DFT results

We ran rev-vdW-DF2 on Ru(C2H5)Cp(CO)2* → Ru(C2H4)Cp(CO)2* + H* on Ru(10-15) precovered with 8.9 CO per nm² (supercell area of 1.69 nm²) (remark: this method missed its lab check on clean surfaces' barriers; any barrier to entering the layer is left out) and found that its Ea,app (from the gas-phase reactant) is -1.33 eV.
We ran RPBE//rev-vdW-DF2 on the elementary step Ir(acac)(CO)2* → Ir(CH3C(O)CC(CH3)O)(CO)2* + H* on CH3-precovered Ir(211) (6.6 CH3/nm²) (1.82 nm² cell, acac: acetylacetonate) (remark: the top lies below the separated reactants or products) and found that its Ea,app (from the gas-phase reactant) is 2.22 eV and its transition-state energy relative to that on the clean surface, both referenced to the gas phase is 3.26 eV.
When *MoO2I2 → *MoOI2 + *O on NH*-precovered Mo(321), 12.6 NH* nm⁻² (supercell area of 1.11 nm²) is calculated with rev-vdW-DF2 (remark: this method missed its lab check on clean surfaces' barriers; the barrier may be too high, as the path starts above the reactants' lowest state; the layer rearranges into a higher form than its reference, and a lower one may exist), the Ea,app (from the gas-phase reactant) is -3.03 eV and the transition-state energy relative to that on the clean surface, both referenced to the gas phase is 3.84 eV.
We ran r2SCAN+rVV10//rev-vdW-DF2 on the reaction CH3OH* → CH2OH* + H* on Rh(111) precovered with 11.9 O per nm² (1.01 nm² cell) (remark: the same calculation in rev-vdW-DF2 missed its lab check on clean surfaces' barriers; the barrier may be too high, as the path starts above the reactants' lowest state; any barrier to entering the layer is left out; the slab's lower magnetic state isn't used) and found that its Ea,app (from the gas-phase reactant) is 0.06 eV.